Relaxed structures from a DFT study of these cases:
- an O vacancy with 2 N in place of 2 O beside it near the interface of amorphous Al2O3 on β-Ga2O3(-201)
- an O vacancy near the interface of amorphous Al2O3 on β-Ga2O3(-201)

They can include metastable forms and reference structures, such as a clean host or a free molecule. Learned potentials proposed many of the starting structures, and made any amorphous part.

A periodic cell (Al48Ga60N2O159, charge +4), relaxed in HSE06:
269
Lattice="10.5862 0 0 0.3246 10.5813 0 0 0 25.3893" pbc="T T T"
Al 0.476 9.928 0.013
Ga 5.97 8.677 0.118
Ga 3.691 6.65 0.21
Ga 9.897 2.252 0.327
Ga 7.844 0.138 0.404
Ga 1.719 4.216 0.435
O 3.395 4.851 0.826
O 5.452 6.944 0.788
O 7.629 9.064 1.007
O 1.008 2.652 1.07
O 6.231 4.006 1.138
O 0.419 5.482 1.08
O 4.782 9.952 1.093
O 9.606 0.463 1.155
O 6.675 1.435 1.237
O 3.91 1.906 1.219
O 8.405 6.108 1.164
O 2.627 7.681 1.287
O 10.498 8.489 1.313
O 1.86 10.421 1.311
O 8.854 3.375 1.418
Ga 6.481 5.884 1.988
Ga 4.369 3.756 2.058
Ga 3.229 9.276 2.131
Ga 2.095 1.591 2.213
Ga 1.053 7.179 2.219
Ga 8.708 8.028 2.175
Ga 5.083 0.8 2.381
Ga 7.295 2.902 2.445
Ga 9.403 4.933 2.472
Ga 10.855 10.108 2.608
O 4.97 5.303 3.115
O 7.137 7.366 3.139
O 2.793 3.197 3.151
O 9.92 6.705 3.244
O 3.335 0.39 3.284
O 5.534 2.525 3.316
O 7.695 4.628 3.363
O 2.082 6.042 3.445
O 4.289 8.204 3.416
O 1.494 8.829 3.402
O 0.639 1.067 3.489
O 9.27 9.461 3.454
O 6.459 10.279 3.499
O 8.326 1.788 3.613
O 10.529 3.936 3.604
Ga 3.809 6.498 3.896
Ga 1.685 4.348 4.02
Ga 5.998 8.554 3.954
Ga 7.797 0.12 4.122
Ga 10.021 2.258 4.125
Ga 3.223 0.533 5.123
Ga 9.81 6.862 5.086
Ga 5.418 2.651 5.152
Ga 7.604 4.752 5.192
Ga 1.423 8.955 5.218
O 4.907 0.988 5.743
O 7.087 3.095 5.797
O 9.284 5.232 5.775
O 3.712 6.622 5.845
O 0.862 7.304 5.783
O 3.082 9.464 5.776
O 1.539 4.479 5.904
O 8.661 8.03 5.904
O 5.885 8.741 5.864
O 7.703 0.273 5.99
O 2.094 1.701 5.985
O 9.883 2.38 6
O 4.296 3.829 5.982
O 6.473 5.956 5.966
O 10.849 10.142 6.039
Ga 7.076 7.516 6.836
Ga 2.71 3.254 6.926
Ga 10.331 4.114 6.924
Ga 4.892 5.414 6.911
Ga 1.985 6.23 6.867
Ga 4.133 8.38 6.907
Ga 9.251 9.584 6.87
Ga 0.531 1.142 6.983
Ga 8.136 2.045 7.024
Ga 6.276 10.509 6.963
O 3.154 5.047 7.945
O 7.533 9.189 7.905
O 9.321 0.796 8.037
O 0.923 2.896 7.976
O 8.755 3.629 8.043
O 0.48 5.578 8.002
O 5.33 7.202 7.956
O 2.545 7.789 7.964
O 4.765 9.912 8.012
O 6.568 1.456 8.054
O 3.709 2.229 8.242
O 5.931 4.425 8.239
O 1.535 0.089 8.274
O 10.184 8.505 8.306
O 8.132 6.553 8.371
Ga 5.409 2.734 8.633
Ga 3.253 0.516 8.741
Ga 1.362 8.966 8.722
Ga 7.613 4.819 8.848
Ga 9.949 6.715 8.773
Ga 8.103 8.604 9.512
Ga 0.735 3.126 9.792
Ga 2.923 5.271 9.761
Ga 5.193 7.465 9.784
Ga 9.186 0.93 9.87
O 2.423 3.589 10.377
O 4.581 5.812 10.371
O 0.302 1.454 10.474
O 6.87 7.748 10.53
O 9.06 9.812 10.47
O 3.178 0.711 10.631
O 5.27 2.97 10.552
O 10.202 4.346 10.62
O 1.786 6.431 10.633
O 9.617 7.058 10.629
O 1.264 9.119 10.601
O 8.137 2.222 10.714
O 4.096 8.609 10.701
O 7.393 4.886 10.776
Ga 1.341 0.26 11.523
Ga 3.523 2.514 11.454
Ga 6.483 2.084 11.622
Ga 5.518 4.809 11.618
Ga 2.489 7.935 11.61
Ga 8.771 3.735 11.74
Ga 0.27 5.848 11.701
Ga 10.101 8.745 11.729
N 6.471 0.213 11.781
Ga 7.824 6.593 11.79
Ga 4.659 10.024 11.898
N 7.337 0.029 12.635
O 4.67 1.357 12.634
O 4.086 4.04 12.585
O 2.767 9.658 12.636
O 10.662 10.344 12.601
O 2.179 1.839 12.84
O 1.26 4.683 12.816
O 9.085 5.401 12.803
O 6.227 6.109 12.779
O 0.641 7.564 12.795
O 8.57 8.028 12.775
O 9.743 2.572 12.886
O 3.373 6.878 12.94
O 7.036 3.119 13.07
O 5.575 8.861 13.085
Ga 9.067 0.907 13.271
Ga 0.84 3.006 13.384
Ga 2.894 5.181 13.451
Ga 5.003 7.238 13.633
Ga 7.33 9.017 13.637
Al 3.651 1.469 14.047
Al 2.466 9.836 14.401
Al 9.125 5.615 14.613
Al 0.45 7.72 14.627
Al 7 3.426 14.843
O 3.994 10.502 14.79
O 8.671 0.764 15.032
O 0.972 0.388 15.083
O 10.747 6.058 15.112
O 0.811 3.066 15.19
O 8.678 4.012 15.24
O 1.993 8.366 15.198
O 5.641 4.552 15.251
O 2.885 5.196 15.252
O 7.901 6.696 15.338
O 3.348 2.495 15.405
O 9.823 8.76 15.44
O 7.121 9.38 15.4
O 5.209 7.358 15.472
Al 6.339 6.073 16.001
Al 1.691 1.736 16.08
Al 10.271 10.468 16.117
Al 7.086 0.513 16.188
Al 9.954 3.168 16.204
Al 3.992 4.001 16.16
O 6.984 2.344 16.268
Al 5.468 8.967 16.409
Al 1.466 5.391 16.49
Al 8.39 8.198 16.494
O 5.427 0.128 16.954
O 10.43 1.615 17.002
Al 2.136 8.549 17.03
O 10.701 4.381 17.24
O 3.8 9.148 17.255
O 8.61 10.37 17.301
O 1.391 6.977 17.357
O 0.81 9.698 17.426
O 2.732 4.469 17.472
O 6.818 5.242 17.452
O 6.721 8.082 17.477
O 2.334 1.129 17.601
O 4.99 3.48 17.697
O 9.234 7.135 17.739
Al 3.874 0.264 17.884
Al 6.796 3.345 17.892
Al 0.591 0.619 18.449
Al 8.172 5.845 18.394
O 8.53 4.069 18.646
Al 3.815 4.195 18.792
Al 0.256 7.367 18.761
Al 7.929 0.486 18.948
Al 10.283 4.096 18.93
O 6.745 1.866 19.015
Al 6.678 8.24 19.259
O 9.529 0.874 19.493
O 4.387 0.484 19.602
O 10.621 5.732 19.612
O 2.106 7.896 19.631
O 4.233 5.617 19.694
O 4.95 8.371 19.73
O 0.578 2.876 19.809
O 7.523 6.72 19.789
O 7.701 9.594 19.806
O 1.269 0.151 19.97
O 3.526 2.963 20.007
O 10.303 8.57 19.952
Al 5.273 2.071 20.21
Al 3.626 7.213 20.165
Al 1.999 3.06 20.841
Al 1.295 9.116 20.81
Al 4.427 9.772 20.784
O 5.868 3.707 20.906
Al 0.041 1.252 20.956
Al 9.089 9.366 21.058
Al 5.049 5.286 21.343
Al 0.329 5.774 21.361
Al 7.989 6.386 21.479
O 1.685 4.64 21.676
O 4.1 6.85 21.835
O 2.946 9.412 21.764
O 5.475 1.447 21.897
O 9.248 5.143 21.851
O 10.577 10.22 21.865
O 1.58 1.819 21.967
O 0.898 7.281 22.024
O 8.669 7.906 22.031
O 6.401 6.207 22.12
O 5.568 9.31 22.06
O 9.496 2.152 22.185
O 8.175 10.505 22.283
Al 6.188 0.045 22.736
Al 5.634 3.097 22.717
O 4.301 4.346 22.709
Al 5.48 7.639 22.837
Al 8.905 3.656 22.912
Al 9.264 0.62 23.219
Al 2.684 4.747 23.169
O 7.205 3.661 23.465
Al 3.114 9.394 23.558
Al 1.758 1.71 23.696
Al 1 7.34 23.753
Al 8.633 8.207 23.79
O 6.912 7.941 24.006
O 3.066 0.515 24.093
O 2.084 3.398 24.147
O 2.234 6.115 24.221
O 4.282 8.163 24.197
O 0.246 1.004 24.334
O 9.894 6.979 24.283
O 1.535 8.934 24.256
O 5.28 2.385 24.36
O 9.77 4.072 24.418
O 9.431 9.693 24.386
O 6.222 10.485 24.487
O 8.276 1.647 24.646
Al 4.505 0.954 25.122
Al 6.813 2.848 25.118
Al 9.6 5.584 25.314

A periodic cell (Al48Ga60N2O159, charge +4, net moment 2 μB), relaxed in HSE06:
269
Lattice="10.5862 0 0 0.3246 10.5813 0 0 0 25.3893" pbc="T T T"
Al 0.477 9.927 0.02
Ga 5.97 8.674 0.124
Ga 3.689 6.645 0.224
Ga 9.893 2.25 0.338
Ga 7.843 0.134 0.411
Ga 1.715 4.214 0.448
O 3.393 4.844 0.83
O 5.452 6.939 0.79
O 7.631 9.058 1.011
O 1.007 2.645 1.071
O 6.227 3.998 1.147
O 0.418 5.482 1.087
O 4.785 9.948 1.105
O 9.605 0.458 1.159
O 6.672 1.425 1.246
O 3.91 1.901 1.233
O 8.404 6.105 1.173
O 2.628 7.68 1.297
O 10.499 8.486 1.321
O 1.861 10.42 1.318
O 8.848 3.371 1.425
Ga 6.475 5.878 1.999
Ga 4.363 3.749 2.07
Ga 3.229 9.271 2.148
Ga 2.092 1.59 2.224
Ga 1.051 7.178 2.235
Ga 8.707 8.022 2.185
Ga 5.087 0.787 2.397
Ga 7.292 2.891 2.457
Ga 9.395 4.935 2.487
Ga 10.856 10.106 2.616
O 4.963 5.298 3.119
O 2.783 3.197 3.161
O 7.136 7.358 3.15
O 3.335 0.384 3.297
O 5.53 2.512 3.329
O 9.909 6.707 3.263
O 7.685 4.618 3.369
O 2.081 6.036 3.444
O 4.295 8.2 3.438
O 1.5 8.832 3.409
O 0.637 1.067 3.494
O 9.273 9.45 3.465
O 6.463 10.266 3.527
O 8.323 1.775 3.627
O 10.527 3.932 3.602
Ga 3.805 6.493 3.912
Ga 1.676 4.352 4.038
Ga 6.005 8.538 3.99
Ga 7.806 0.104 4.148
Ga 10.018 2.258 4.135
Ga 3.218 0.521 5.135
Ga 9.778 6.875 5.114
Ga 5.409 2.635 5.166
Ga 7.583 4.749 5.199
Ga 1.408 8.957 5.228
O 4.9 0.972 5.764
O 7.076 3.086 5.812
O 9.267 5.223 5.769
O 0.856 7.297 5.766
O 3.072 9.458 5.798
O 1.519 4.483 5.922
O 3.699 6.606 5.851
O 5.893 8.719 5.905
O 7.709 0.254 6.016
O 2.097 1.694 6.003
O 9.882 2.389 6.006
O 4.274 3.813 5.978
O 6.445 5.945 5.966
O 8.632 8.034 5.966
O 10.834 10.156 6.03
Ga 2.7 3.254 6.938
Ga 4.876 5.387 6.907
Ga 1.934 6.227 6.898
Ga 7.079 7.467 6.931
Ga 4.136 8.346 6.898
Ga 9.262 9.572 6.946
Ga 0.521 1.143 6.977
Ga 8.133 2.025 7.018
Ga 10.306 4.139 6.956
Ga 6.279 10.477 6.959
O 9.332 0.811 8.042
O 0.925 2.909 7.983
O 3.129 5.031 7.951
O 0.4 5.627 8.028
O 5.312 7.16 7.965
O 2.576 7.76 7.97
O 7.499 9.228 8
O 4.769 9.886 8.04
O 6.575 1.418 8.079
O 8.753 3.569 8.074
O 10.271 8.495 8.211
O 1.529 0.093 8.29
O 3.71 2.223 8.271
O 5.898 4.377 8.26
O 8.081 6.443 8.301
Ga 3.253 0.505 8.713
Ga 5.421 2.682 8.687
Ga 1.389 8.945 8.689
Ga 7.593 4.763 8.838
Ga 9.818 6.81 8.768
Ga 0.748 3.139 9.79
Ga 2.938 5.245 9.763
Ga 5.164 7.397 9.784
Ga 7.64 9.207 9.8
Ga 9.211 0.996 9.868
O 9.252 9.806 10.348
O 2.436 3.572 10.391
O 4.594 5.75 10.399
O 0.322 1.473 10.492
O 6.846 7.736 10.486
O 3.171 0.685 10.639
O 5.306 2.87 10.614
O 1.798 6.381 10.646
O 1.29 9.074 10.576
O 10.193 4.29 10.658
O 9.635 6.995 10.669
O 4.056 8.555 10.684
O 8.085 2.172 10.795
O 7.398 4.871 10.779
N 6.992 10.528 11.305
Ga 1.323 0.205 11.449
Ga 3.539 2.511 11.449
Ga 5.577 4.769 11.644
Ga 2.46 7.875 11.61
Ga 0.265 5.806 11.681
Ga 7.865 6.623 11.735
Ga 10.11 8.699 11.661
Ga 6.435 1.954 11.807
Ga 8.738 3.717 11.76
Ga 4.499 9.999 11.866
N 7.314 0.123 12.393
O 4.771 1.246 12.632
O 4.132 4.002 12.614
O 2.734 9.648 12.628
O 10.699 10.301 12.568
O 8.517 8.145 12.704
O 1.289 4.683 12.819
O 9.077 5.414 12.812
O 6.261 6.137 12.753
O 0.643 7.559 12.789
O 2.267 1.859 12.861
O 9.77 2.563 12.902
O 3.397 6.876 12.943
O 5.572 8.925 12.979
O 7.026 3.146 13.107
Ga 9.168 0.874 13.252
Ga 0.883 3.003 13.376
Ga 2.932 5.173 13.451
Ga 5.045 7.277 13.573
Ga 7.303 9.165 13.568
Al 3.711 1.468 14.042
Al 2.454 9.851 14.391
Al 9.136 5.625 14.612
Al 0.456 7.725 14.614
O 3.999 10.489 14.769
Al 7.016 3.458 14.875
O 8.644 0.738 14.963
O 0.964 0.411 15.055
O 10.758 6.066 15.114
O 0.845 3.083 15.188
O 8.699 4.024 15.25
O 1.99 8.383 15.191
O 5.652 4.58 15.259
O 2.902 5.197 15.252
O 7.916 6.713 15.333
O 7.089 9.442 15.335
O 3.398 2.487 15.407
O 5.229 7.402 15.415
O 9.824 8.769 15.425
Al 6.343 6.114 15.993
Al 1.713 1.743 16.062
Al 10.259 10.478 16.109
Al 7.071 0.532 16.172
Al 9.984 3.19 16.199
Al 4.011 4.01 16.164
O 7.002 2.357 16.275
Al 5.454 9.003 16.366
Al 1.483 5.4 16.489
Al 8.404 8.192 16.472
O 5.419 0.152 16.943
O 10.418 1.62 16.975
Al 2.134 8.562 17.021
O 10.718 4.392 17.247
O 3.799 9.163 17.24
O 8.608 10.393 17.27
O 6.828 5.269 17.442
O 1.402 6.987 17.355
O 6.724 8.111 17.435
O 0.808 9.714 17.409
O 2.745 4.473 17.47
O 2.332 1.138 17.59
O 5.006 3.496 17.704
O 9.243 7.149 17.733
Al 3.873 0.274 17.888
Al 6.81 3.363 17.906
Al 0.588 0.63 18.44
Al 8.181 5.861 18.39
O 8.532 4.085 18.645
Al 3.822 4.201 18.795
Al 0.269 7.375 18.767
Al 7.934 0.498 18.933
Al 10.287 4.108 18.935
O 6.752 1.876 19.015
Al 6.679 8.255 19.232
O 9.535 0.89 19.474
O 4.39 0.492 19.6
O 10.622 5.744 19.615
O 2.106 7.905 19.629
O 4.233 5.626 19.694
O 4.952 8.383 19.715
O 0.58 2.886 19.81
O 7.522 6.739 19.777
O 7.708 9.603 19.785
O 10.306 8.582 19.948
O 1.269 0.161 19.96
O 3.526 2.968 20.006
Al 5.278 2.079 20.214
Al 3.629 7.223 20.163
Al 2.001 3.067 20.846
Al 1.296 9.129 20.81
Al 4.433 9.779 20.785
O 5.866 3.714 20.906
Al 0.04 1.262 20.954
Al 9.086 9.372 21.056
Al 5.047 5.293 21.346
Al 0.327 5.781 21.368
Al 7.987 6.396 21.471
O 1.684 4.646 21.68
O 9.243 5.149 21.846
O 4.104 6.862 21.831
O 2.949 9.422 21.762
O 5.475 1.452 21.899
O 10.576 10.229 21.856
O 1.579 1.824 21.968
O 0.897 7.288 22.027
O 8.669 7.912 22.028
O 6.402 6.213 22.115
O 5.576 9.314 22.054
O 9.493 2.158 22.184
O 8.174 10.511 22.278
Al 6.189 0.051 22.742
Al 5.631 3.102 22.725
O 4.298 4.351 22.709
Al 5.483 7.646 22.84
Al 8.901 3.663 22.916
Al 9.263 0.624 23.222
Al 2.682 4.749 23.178
O 7.202 3.663 23.47
Al 3.115 9.398 23.561
Al 1.756 1.713 23.701
Al 1.001 7.343 23.758
Al 8.634 8.207 23.793
O 6.913 7.943 24.007
O 3.066 0.52 24.098
O 2.08 3.401 24.152
O 2.238 6.122 24.224
O 4.286 8.171 24.196
O 0.243 1.006 24.335
O 9.894 6.979 24.286
O 1.536 8.938 24.258
O 5.278 2.386 24.366
O 9.765 4.077 24.421
O 9.431 9.693 24.384
O 6.219 10.485 24.49
O 8.273 1.645 24.651
Al 4.504 0.954 25.134
Al 6.812 2.849 25.128
Al 9.6 5.585 25.323

A periodic cell (Al48Ga60N2O159, charge +3, net moment 1 μB), relaxed in HSE06:
269
Lattice="10.5862 0 0 0.3246 10.5813 0 0 0 25.3893" pbc="T T T"
Al 0.488 9.937 0.033
Ga 5.984 8.697 0.125
Ga 3.691 6.669 0.214
Ga 7.864 0.151 0.44
Ga 9.898 2.27 0.36
Ga 1.707 4.248 0.424
O 3.392 4.864 0.818
O 5.459 6.959 0.783
O 7.622 9.088 1.042
O 1.011 2.685 1.083
O 6.229 4.009 1.141
O 0.412 5.521 1.083
O 4.781 9.964 1.112
O 9.615 0.48 1.188
O 3.905 1.916 1.231
O 8.4 6.134 1.184
O 6.669 1.436 1.258
O 2.635 7.695 1.303
O 10.505 8.504 1.332
O 1.867 10.437 1.325
O 8.86 3.387 1.455
Ga 6.478 5.901 2.002
Ga 4.362 3.77 2.062
Ga 2.098 1.615 2.224
Ga 1.055 7.195 2.238
Ga 8.709 8.041 2.194
Ga 3.235 9.289 2.155
Ga 5.094 0.803 2.4
Ga 7.293 2.91 2.461
Ga 9.398 4.957 2.49
Ga 10.864 10.124 2.631
O 4.963 5.32 3.109
O 2.792 3.22 3.164
O 7.139 7.376 3.161
O 3.342 0.406 3.3
O 5.532 2.534 3.329
O 9.911 6.729 3.273
O 7.683 4.642 3.371
O 2.087 6.055 3.445
O 4.304 8.219 3.442
O 1.51 8.852 3.417
O 0.644 1.092 3.498
O 9.28 9.465 3.477
O 6.467 10.285 3.539
O 8.325 1.79 3.634
O 10.533 3.955 3.608
Ga 3.81 6.514 3.914
Ga 1.682 4.372 4.04
Ga 6.012 8.556 4.005
Ga 10.02 2.281 4.135
Ga 7.813 0.119 4.161
Ga 3.232 0.541 5.139
Ga 9.78 6.904 5.128
Ga 5.419 2.655 5.167
Ga 7.589 4.776 5.204
Ga 1.417 8.979 5.238
O 4.914 0.992 5.765
O 7.087 3.108 5.806
O 9.276 5.245 5.767
O 3.71 6.63 5.849
O 0.866 7.316 5.766
O 3.085 9.476 5.797
O 1.527 4.507 5.924
O 5.908 8.739 5.916
O 7.72 0.271 6.026
O 2.106 1.718 5.996
O 9.889 2.409 6.006
O 4.284 3.841 5.969
O 6.457 5.98 5.961
O 8.642 8.062 5.993
O 10.837 10.174 6.031
Ga 2.707 3.281 6.933
Ga 4.89 5.415 6.902
Ga 1.94 6.25 6.906
Ga 4.15 8.368 6.909
Ga 0.53 1.163 6.972
Ga 8.145 2.047 7.022
Ga 10.312 4.165 6.964
Ga 7.092 7.492 6.963
Ga 9.268 9.6 6.985
Ga 6.298 10.493 6.969
O 3.143 5.059 7.947
O 9.348 0.82 8.043
O 0.931 2.928 7.98
O 0.403 5.657 8.031
O 5.328 7.174 7.972
O 2.591 7.78 7.966
O 7.503 9.264 8.048
O 4.777 9.909 8.027
O 6.583 1.449 8.065
O 8.765 3.59 8.067
O 3.721 2.251 8.246
O 5.922 4.403 8.238
O 10.291 8.518 8.224
O 1.545 0.108 8.271
O 8.096 6.449 8.299
Ga 3.267 0.532 8.694
Ga 5.431 2.715 8.663
Ga 1.409 8.962 8.693
Ga 9.819 6.842 8.789
Ga 7.61 4.775 8.853
Ga 0.757 3.146 9.793
Ga 2.965 5.272 9.765
Ga 5.231 7.363 9.805
Ga 9.255 0.976 9.876
Ga 7.558 9.346 9.882
O 2.449 3.596 10.36
O 4.634 5.723 10.405
O 9.245 9.816 10.392
O 0.366 1.463 10.479
O 6.897 7.747 10.496
O 3.227 0.7 10.596
O 5.325 2.894 10.582
O 1.332 9.08 10.57
O 8.13 2.182 10.738
O 10.212 4.285 10.676
O 1.837 6.399 10.667
O 9.663 6.99 10.683
O 4.146 8.546 10.7
O 7.418 4.876 10.78
N 6.776 10.526 11.302
Ga 1.408 0.211 11.421
Ga 3.561 2.506 11.367
Ga 2.538 7.913 11.609
Ga 6.484 1.877 11.679
Ga 5.603 4.73 11.675
Ga 0.291 5.813 11.689
Ga 10.12 8.696 11.676
Ga 8.739 3.699 11.77
Ga 7.883 6.622 11.752
Ga 4.781 10.001 11.791
N 7.272 0.022 12.433
O 4.783 1.279 12.63
O 4.119 3.97 12.612
O 2.811 9.667 12.594
O 10.757 10.28 12.596
O 8.531 8.114 12.742
O 2.233 1.897 12.769
O 9.079 5.377 12.829
O 6.259 6.138 12.752
O 0.636 7.541 12.799
O 9.737 2.502 12.901
O 1.264 4.663 12.85
O 3.406 6.844 12.93
O 7.027 3.112 13.039
Ga 9.087 0.799 13.2
O 5.486 8.951 13.216
Ga 0.832 2.974 13.373
Ga 2.92 5.149 13.446
Ga 5.03 7.238 13.617
Ga 7.291 9.14 13.603
Al 3.705 1.657 13.908
Al 2.196 9.914 14.242
Al 9.172 5.526 14.629
Al 0.433 7.686 14.616
Al 7.061 3.374 14.835
O 3.165 0.312 14.869
O 8.548 0.657 14.935
O 0.714 0.375 15.069
O 0.196 6.019 15.121
O 1.977 8.406 15.106
O 0.944 2.91 15.199
O 8.775 3.901 15.243
O 5.721 4.541 15.224
O 2.923 5.252 15.248
O 3.54 2.634 15.314
O 7.962 6.617 15.349
O 7.141 9.286 15.408
O 5.241 7.297 15.465
O 9.825 8.714 15.476
Al 2.026 1.528 15.793
Al 6.395 6.031 15.979
Al 7.083 0.475 16.142
Al 10.09 3.06 16.219
Al 4.057 4.084 16.158
Al 10.196 10.456 16.154
O 6.973 2.307 16.259
Al 5.527 8.858 16.425
Al 1.501 5.395 16.488
Al 8.409 8.106 16.471
O 5.414 0.072 16.855
Al 2.153 8.537 16.917
O 10.257 1.55 17.148
O 0.177 4.334 17.226
O 3.826 9.107 17.189
O 1.411 6.993 17.328
O 8.57 10.376 17.315
O 6.851 5.214 17.443
O 0.873 9.69 17.386
O 2.412 1.125 17.481
O 2.779 4.532 17.47
O 6.732 8.001 17.486
O 5.005 3.521 17.695
O 9.255 7.096 17.749
Al 3.924 0.207 17.837
Al 6.801 3.332 17.869
Al 0.818 0.641 18.273
Al 8.188 5.816 18.408
O 8.539 4.046 18.657
Al 3.825 4.208 18.797
Al 0.29 7.378 18.767
Al 10.286 4.081 18.905
Al 7.781 0.447 18.958
O 6.657 1.865 18.984
Al 6.634 8.163 19.268
O 4.353 0.459 19.563
O 10.642 5.713 19.596
O 4.215 5.615 19.73
O 2.068 7.883 19.653
O 4.904 8.34 19.718
O 0.507 2.819 19.803
O 7.501 6.671 19.79
O 7.544 9.555 19.795
O 1.138 0.195 19.896
O 9.15 0.663 19.944
O 10.285 8.583 19.929
O 3.484 2.945 19.974
Al 5.231 2.077 20.203
Al 3.581 7.202 20.198
Al 1.955 3.033 20.822
Al 1.245 9.135 20.809
Al 4.431 9.755 20.769
O 5.83 3.701 20.911
Al 10.546 1.242 20.957
Al 9.084 9.552 20.955
Al 5.049 5.295 21.364
Al 0.319 5.772 21.351
Al 8.001 6.443 21.485
O 1.669 4.62 21.656
O 2.927 9.438 21.726
O 5.441 1.436 21.884
O 9.238 5.172 21.858
O 4.09 6.855 21.861
O 10.631 10.206 21.936
O 1.57 1.795 21.952
O 0.898 7.267 22.021
O 8.666 7.989 21.965
O 6.405 6.229 22.124
O 5.548 9.312 22.062
O 9.515 2.179 22.253
O 8.168 10.514 22.351
Al 6.171 0.048 22.747
Al 5.615 3.089 22.718
O 4.291 4.353 22.723
Al 8.895 3.686 22.935
Al 5.481 7.65 22.852
Al 2.665 4.748 23.158
Al 9.276 0.631 23.253
O 7.186 3.659 23.464
Al 3.104 9.402 23.536
Al 1.742 1.713 23.684
Al 0.985 7.351 23.746
Al 8.637 8.283 23.716
O 6.924 7.974 23.999
O 3.053 0.52 24.088
O 2.063 3.403 24.139
O 2.209 6.112 24.22
O 4.27 8.171 24.196
O 9.871 7.026 24.265
O 1.537 8.938 24.26
O 0.249 1.02 24.37
O 5.27 2.378 24.362
O 9.744 4.125 24.44
O 9.434 9.72 24.427
O 6.189 10.486 24.493
O 8.276 1.67 24.689
Al 4.484 0.953 25.135
Al 6.801 2.851 25.124
Al 9.59 5.644 25.319
